Calculated properties

Zr-doped GaN (P63mc, 6.25% of Ga sites substituted, 2.7×10²¹ cm⁻³) (non-SOC calculation, ordered array of neutral impurities, host at its undoped r2SCAN lattice constants) was studied in LAK on r2SCAN geometries (remark: not checked against measurements; dopant states pin the Fermi level, so the carrier count is an estimate), where its mean position of the second-lowest majority-spin-channel Zr-d state in the conduction band with respect to the valence-band top equals 4.71 eV, its lower band edge of the next-to-lowest majority-spin Zr d level inside the conduction band, above E$_V$ equals 4.66 eV, its second-lowest majority-spin Zr d CB-level top, E − E$_{VBM}$ equals 4.78 eV, its filling fraction of the second-lowest Zr d level in the conduction band for the majority spin equals 0.0 % and its Zr-projected weight of the second-lowest majority-spin Zr d level within the conduction band equals 70 %.